At the HSE level, coplanar Cl_S–V_S defect pair in 2D 2H-MoS$_{2}$ (free-standing monolayer) (remark: a lower bound, as the guest's own compounds aren't counted; not checked against measurements) shows a formation energy when neutral (Mo-rich, with Cl from Cl2 gas) of 0.71 eV and a formation energy when neutral (S-rich, with Cl from Cl2 gas) of 3.63 eV.

At the r²SCAN+rVV10 level, the Ru_W-V_S defect pair in a free-standing 2H-WS$_{2}$ monolayer (remark: not checked against measurements) shows a formation energy when neutral (from hcp Ru, bcc W and α-S) of 4.33 eV.

At the rev-vdW-DF2 level, interstitial Si inside the layer in free-standing monolayer 2H-WSe2 (remark: the same atoms are lower as another defect; not checked against measurements) shows a formation energy when neutral (from diamond-structure Si) of 3.76 eV.